Simulation summary

1. La4Ni4Bi3Sb5 in P-4m2: r2SCAN+rVV10 nearest neighbours (Ni–Sb) 2.55 Å, nearest neighbours (Bi–Bi) 3.15 Å, nearest neighbours (Bi–Sb) 3.15 Å, nearest neighbours (La–Ni) 3.22 Å
2. Ti4AgIn5 in P4/mmm: DFT (r2SCAN) nearest neighbours (Ti–In) 2.99 Å, nearest neighbours (Ag–Ag) 3.00 Å, nearest neighbours (In–In) 3.00 Å
3. monoclinic Zn3SbBr3 in Pm: r2SCAN+rVV10 nearest neighbours (Zn–Br) 2.43 Å, nearest neighbours (Zn–Sb) 2.52 Å
4. tetragonal Ca-Y-Ag compound CaY5Ag4 in P4/mmm: DFT (r2SCAN) nearest neighbours (Y–Ag) 3.09 Å, nearest neighbours (Ca–Ca) 3.63 Å
5. Y2Ni4PtAs3 in P-4m2: DFT (r2SCAN) nearest neighbours (Ni–As) 2.26 Å, nearest neighbours (Ni–Pt) 2.44 Å, nearest neighbours (Y–Ni) 3.04 Å
6. monoclinic Fe-Pd-Au compound Fe2Pd8Au in C2/m: DFT (r2SCAN) nearest neighbours (Fe–Pd) 2.62 Å, nearest neighbours (Pd–Au) 2.73 Å
7. monoclinic rubidium neptunium plutonium selenide (Rb3Np2PuSe6) in C2/m: r2SCAN+rVV10 nearest neighbours (Pu–Se) 2.94 Å, nearest neighbours (Np–Se) 2.95 Å, nearest neighbours (Rb–Se) 3.43 Å
8. orthorhombic Ba-Ni-Zn compound Ba2Ni2Zn in Immm: DFT (r2SCAN) nearest neighbours (Ni–Ni) 2.29 Å, nearest neighbours (Ni–Zn) 2.46 Å, nearest neighbours (Ba–Ni) 3.23 Å
9. CsPaAs2 in R-3m: r2SCAN+rVV10 nearest neighbours (Pa–As) 2.85 Å, nearest neighbours (Cs–As) 3.67 Å
10. orthorhombic lanthanum chromium telluride (LaCrTe3) in Pnma: r2SCAN+rVV10 nearest neighbours (Cr–Te) 2.71 Å, nearest neighbours (La–Te) 3.32 Å
11. Ba6Mg11F34 in P-1: DFT (r2SCAN) nearest neighbours (Mg–F) 1.93 Å, nearest neighbours (Ba–F) 2.59 Å
12. triclinic C16H11MnN4O3 in P-1: r2SCAN+rVV10 nearest neighbours (N–H) 1.01 Å, nearest neighbours (C–H) 1.08 Å, nearest neighbours (C–O) 1.15 Å, nearest neighbours (N–N) 1.30 Å, nearest neighbours (C–N) 1.35 Å, nearest neighbours (C–C) 1.38 Å
13. Mn2AuC in P63/mmc: DFT (r2SCAN) nearest neighbours (Mn–C) 2.00 Å, nearest neighbours (Mn–Au) 2.78 Å
14. hexagonal titanium molybdenum phosphide (TiMoP) in P-62m: DFT (r2SCAN) nearest neighbours (Mo–P) 2.39 Å, nearest neighbours (Ti–P) 2.62 Å
15. triclinic TcAgH2Cl8 in P-1: r2SCAN+rVV10 nearest neighbours (H–Cl) 1.39 Å, nearest neighbours (Tc–Cl) 2.33 Å, nearest neighbours (Ag–Cl) 2.48 Å
16. monoclinic molybdenum manganese aluminum carbide (Mo4Mn2Al3C3) in C2/c: DFT (r2SCAN) nearest neighbours (Mo–C) 2.07 Å, nearest neighbours (Mn–C) 2.08 Å, nearest neighbours (Mn–Al) 2.75 Å